Calculated properties

Ge-doped GaN (P63mc, 2.78% of Ga sites substituted, 1.2×10²¹ cm⁻³), periodically repeated neutral dopants, lattice constants fixed at the undoped r2SCAN values, no SOC by r2SCAN (remark: not checked against measurements) → Fermi energy EF above the conduction-band minimum (CBM) 1.333 eV
monoclinic HfZrO4 (HZO) (space group Pc), C–vacancy defect pair (C_{O}–V_{O}), polar orthorhombic phase, Hf and Zr in alternate (001) planes, charge -1, spin 1/2, on the O site with 1 Hf and 2 Zr at a mean 2.11 Å and the O site with 2 Hf and 2 Zr at a mean 2.19 Å, about C1 symmetry, nucleus: Hf with 5 O at 2.08 to 2.21 Å and 1 C at 2.12 Å, 3.93 Å from the atom with the most spin by PBEsol on HSE06 geometries (remark: this charge is never the stable one) → Voronoi atomic spin population ρ 0.134 electrons
amorphous InGaZnO_x (In/Ga/Zn molar ratio 3/1/2), O atom (bonded to 1 In and 3 Zn at 1.93 to 2.22 Å), quenched sample no. 6, free of defects by r2SCAN (remark: such values missed their lab check; a learned potential made the glass) → ¹⁷O quadrupolar coupling constant C_Q -2.43 MHz, asymmetry ηQ of the quadrupole coupling tensor 0.83
aqueous C6H4NO2⁻, singlet; ligand, in any protonation state: picolinate by ωB97M-V/SMD//B3LYP-D4 with no outer waters → E(HOMO) -9.471 eV, ε_LUMO (orbital may be diffuse) 0.878 eV, gas-to-solution transfer energy (continuum solvent model) -305.9 kJ/mol, dipole moment (origin at the center of mass) 15.02 D
amorphous In-Ga-Zn oxide (In:Ga:Zn = 1:2:1), O atom (bonded to 3 In; to 4 In without the defect; 3.28 Å from the defect) at an O vacancy holding one H (charge -1; as H on metal; the missing O was bonded to 3 In and 1 Ga; nearest metals Ga at 2.3 Å, In at 2.3 Å, In at 2.4 Å, In at 2.5 Å and Zn at 3.1 Å) by HSE06 on r2SCAN geometries (remark: such values missed their lab check; a learned potential made the glass; it may ionize in a larger cell; metals trap two of the electrons, and in HSE06 such forms are almost never as stable as charge +1; includes a lasting rearrangement of the glass) → ¹⁷O quadrupolar coupling constant C_Q 2.70 MHz
surface reaction CH2NH(ads) → CH2(ads) + NH(ads) on Mo/N-terminated β-Mo2N(001) by harmonic transition-state theory on rev-vdW-DF2 (remark: this method missed its lab check on barriers) → 200 °C forward rate constant, log10(k/s⁻¹) -3.3, 300 °C forward rate constant, log10(k/s⁻¹) -0.4, 400 °C forward rate constant, log10(k/s⁻¹) 1.7, log10 of the reverse rate constant in s⁻¹ at 300 °C, per site at unit coverages -4.7, log10 of the reactive uptake coefficient per gas-surface collision at T = 300 °C 0.0
dissociation of adsorbed CH3CCH2 into adsorbed CH3CCH and H on W(110) by RPBE//rev-vdW-DF2 (remark: the saddle is mainly another motion than the bond's breaking) → intrinsic activation energy of the surface step, from the adsorbed reactant 0.02 eV
cubic NiAl (nickel monoaluminide) (space group Pm-3m), F bound to the Al vacancy, F coordinated by 2 Al, one Ni displaced from its lattice site onto the Al sublattice by r2SCAN+rVV10 on rescaled r2SCAN geometries (remark: not checked against measurements; the lone vacancy reconstructs, with one Ni atom moved from its own site to a site of Al) → vacancy trapping energy of interstitial fluorine neglecting zero-point energy (positive when trapping is favorable) 2.02 eV, energy released when the vacancy captures an interstitial F atom (positive if exothermic, with r²SCAN zero-point correction) 2.04 eV
Hf0.5Zr0.5O2 (polar orthorhombic Pca2₁) doped with Sm on 6.25% of the cation sublattice and charge-balanced by vacancies on 1.56% of O sites, stress-free, one Hf15Zr15Sm2O63 SQS, homogeneous ferroelectric reversal, oxygen shifting across the cation planes via the Pbcm phase by r2SCAN (remark: the same calculation in r2SCAN+rVV10 missed its lab check; real films switch at far lower fields) → intrinsic coercive field for forward switching, from the steepest slope of the energy path 17.6 MV/cm, Ec (intrinsic, max. path slope, backward) 16.8 MV/cm
CoAl thermal ALD (CpCo(CO)2 → AlI3 → H2) on Al/Co-terminated CoAl(110), doses: 10 Pa for 2 s then 100 Pa for 10 s then 100 Pa for 10 s, with 5 s purges by a mean-field microkinetic model on optB88-vdW//rev-vdW-DF2 (worse than guessing on published processes) (remark: this model missed its lab check; the model has no sink for the precursor's carbon, so any that stays limits growth; no growth of CoAl, with solid Al2O3 favoured; that may be false, as this functional puts deposition too far uphill; not yet steady) → net GPC (Al, 100 °C) 0.00 atoms/nm², net GPC (Co, 100 °C) 0.010 atoms/nm²
AlN(10-10), with one NH2 on each top Al and one H on each top N, after replacing 2.2 NH2 per nm² by F, periodic surface cell, 0.93 nm² in area by r2SCAN+rVV10 → Ev of the slab's upper half relative to E_vac -5.84 eV, LUMO level of the upper half of the slab relative to vacuum -1.31 eV
cubic Ag (elemental silver) (space group Fm-3m), Ag-vacancy-assisted migration of Ag-site Cu, path: the lowest for long-range travel by PBEsol (remark: a rival form or path lies close; this method missed its lab check) → migration volume (positive if pressure raises the barrier) 3.0 Å^3, strain derivative of the migration barrier for biaxial strain in the (111) plane (tensile positive), minimum over orientations -35 meV/%, maximum ∂Em/∂ε_biax over orientations, (111) plane, tensile strain positive -16 meV/%, (∂Em/∂ε)_min over orientations, uniaxial stress along [100], tension positive -44 meV/%, max. dE_m/dε over orientations (uniaxial stress ∥ [100], tensile ε > 0) 17 meV/%
S substituting for Sc at the Σ5 (310)[001] symmetric tilt grain boundary in L12 Al3Sc, 0.95 solute atoms per nm² by r2SCAN + Landauer transport (remark: this method missed its lab check on pure metals' clean boundaries; may not be converged) → solute contribution to the specific grain boundary resistance 0.24 fΩ m², RA 2.03 fΩ m², 1 − T̄ (T̄ = mean electron transmission probability) 54.1 %, G/A (Landauer) 0.2660 ×10¹⁵ S/m²
2L-PtS2 (antiparallel, AbC AcB → AbC BaC sliding), biaxially strained by -2%, stacking written from the bottom layer up, anion sites capitalized by LDA (remark: not checked against measurements) → monolayer C11^2D 92.2 N/m, monolayer C12^2D 30.0 N/m
dried a-SiO2 with strained, exposed Si sites and 1.4 free OH/nm², tricarbonyl(trimethylenemethane)ruthenium adsorbed on a full inhibitor layer of aniline (bound by aniline → C6H6N* + H*; 1.4 per nm²), 1.45 nm² of surface per supercell by transition-state theory on rev-vdW-DF2//r2SCAN+rVV10 (remark: not checked against measurements; one patch of a glass that a learned potential made; the slab has a lower form; with estimated vibrations) → activation energy for molecular desorption from the Arrhenius equation at 250 °C 0.50 eV, log10(k_des/s⁻¹) for molecular desorption at 150 °C 11.6, log10(k_des/s⁻¹) for molecular desorption at 250 °C 12.7
dissociative electron attachment to gas-phase AsF5 yielding AsF4⁻ + F by B2GP-PLYP-D3(BJ)//ωB97X-D3(BJ) (remark: not checked against measurements) → minimum energy thermochemically required for the reaction at 0 K -0.12 eV
free pair of neutral xenon and platinum atoms, lowest state found, impact parameter b = 0, vs. Ecm by scalar-relativistic CCSD(T) (remark: not checked against measurements; lacks spin-orbit coupling, which matters here) → r_min at 1 eV 2.081 angstrom, r_min at 3 eV 1.962 angstrom, r_min at 10 eV 1.767 angstrom, r_min at 30 eV 1.545 angstrom, r_min at 100 eV 1.277 angstrom
baddeleyite (zirconium dioxide), Be-on-Zr substitution by DD-RSH-CAM (remark: this charge state isn't settled) → nearest-neighbour distance dNN of Be (neighbour: O), charge +2 1.64 angstrom, off-centre displacement of the Be atom at charge +2 0.87 angstrom, nearest-neighbour distance dNN of Be (neighbour: O), charge +1 1.59 angstrom, off-centre displacement of the Be atom at charge +1 1.00 angstrom, nearest-neighbour distance dNN of Be (neighbour: O), charge -2 1.53 angstrom, off-centre displacement of the Be atom at charge -2 1.09 angstrom
4H-SiC (space group P63mc), interstitial C next to interstitial C, 4H polytype, charge +2, Cs symmetry, local vibrational mode: the 2nd highest of 4 by r2SCAN → mode kinetic energy fraction on the second of the defect's two C atoms 0.38, squared amplitude of the mode's normalized mass-weighted eigenvector on one C atom 1.41 Å from the defect's C 0.30, squared amplitude of the mode's normalized mass-weighted eigenvector on one C atom 1.36 Å from the defect's C 0.22, KE(C)/KE(mode) for one of the defect's two C atoms 0.09, polar angle θ of the displacement relative to c (other C of the two in the defect) 51 degrees
elementary step Al(CH3)3Br* + * → Al(CH3)2Br* + CH3* on Al-terminated Al3Ta(110) by rev-vdW-DF2 (remark: this method puts whole depositions too far uphill) → surface reaction energy ΔE, each adsorbate in its own cell -0.62 eV
monoclinic hafnia, As-on-O substitution, charge 0, spin 1/2, on the O site with 3 Hf at a mean 2.08 Å, about C1 symmetry, nucleus: Hf with 6 O at 2.06 to 2.28 Å and 1 As at 2.50 Å, 2.5 Å from the atom with the most spin by r2SCAN on HSE06 geometries (remark: this charge is never the stable one) → Voronoi atomic spin population ρ 0.070 electrons
H-passivated Si0.75Ge0.25(001)-2×1, except at the reaction site, pseudomorphic to Si with −1.0% in-plane strain, reaction Si2H6(g) → SiH3* + SiH3* (dissociative adsorption; SiH3 goes to the Si atom and SiH3 to the Ge atom) at the two atoms of one dimer (bare Si and bare Ge), slab model with a 2.36 nm² lateral cell by transition-state theory on rev-vdW-DF2//r2SCAN+rVV10 (remark: r2SCAN+rVV10 missed its lab check on barriers; one random arrangement of the alloy) → log rate (base 10, s⁻¹ per free site) with the gas at 1 Torr as the initial state, at 400 °C -0.6, log rate (base 10, s⁻¹ per free site) with the gas at 1 Torr as the initial state, at 600 °C 0.1, log rate (base 10, s⁻¹ per free site) with the gas at 1 Torr as the initial state, at 800 °C 0.5, log rate (base 10, s⁻¹ per free site) with the gas at 1 Torr as the initial state, at 1000 °C 0.9, log10 of the rate constant in s⁻¹ from the adsorbed state at 400 °C 7.5, log10 of the rate constant in s⁻¹ from the adsorbed state at 600 °C 8.7
NiSi (MnP-type), (101) twin boundary, C on Si site, Γ = 1/1.01 atoms/nm² by r2SCAN (remark: not checked against measurements; the fracture surfaces are metastable) → change in Griffith work of interfacial separation per solute atom (Rice-Wang, negative if embrittling), solute at the energetically preferred site on either fracture surface -0.95 eV, solute-induced change in work of separation, with the solute at its most stable site on either fracture surface -0.15 J m⁻², energy to transfer the solute from a substitutional site in bulk NiSi to its most stable site on either fracture surface -1.41 eV
SiF* + H* → HF* + Si* on the Si-terminated IrSi(011) surface (b < a < c) by RPBE//rev-vdW-DF2 (remark: not checked against measurements) → surface reaction energy ΔE, each adsorbate in its own cell 1.39 eV